Simulation summary

Q: What does r²SCAN+rVV10 give for cubic C1 Se2 (No. 205) (at 4 GPa)?
A: The ΔH relative to P42/mnm is -13.88 meV atom⁻¹.